DFT results

Calculations on the reaction Hf(NMe2)4 → C8H23HfN4* + H* (by C-H scission; Hf(NMe2)4 = tetrakis(dimethylamido)hafnium) at a full inhibitor layer of butyltrihydroxysilane (bound by Si(nBu)(OH)3 → SiC4H11O3* + ½ H2; 5.4 per nm²), less one molecule per cell, on clean (110) facet of W (1.48 nm² supercell) with rev-vdW-DF2//r²SCAN+rVV10 (remark: not checked against measurements; from a constrained structure, not a true saddle; the reference layer relaxed to a lower form) yield a transition-state energy relative to the separated reactants of 4.84 eV, an energy barrier with respect to the adsorbed state of 5.37 eV and a change in transition-state energy due to the inhibitor (inhibited − uninhibited, most favorable site on each) of 7.88 eV.